Computed values

r2SCAN's bands fitted to HSE06's (with spin-orbit coupling) gives Cd2 Mg1 Sb4 Zn1 (space group Pc) (temperature: 600, bands: hse06, carriers: holes, doping: 19) a band-gap energy of the bands employed, from HSE06 with spin-orbit coupling (SOC) of 0.56 eV.
r2SCAN's bands fitted to HSE06's (with spin-orbit coupling) gives Cu3 Sb1 Te3 W1 (space group R3m) (temperature: 900, bands: hse06, carriers: electrons, doping: 19) a band-gap energy of the bands employed, from HSE06 with spin-orbit coupling (SOC) of 0.78 eV.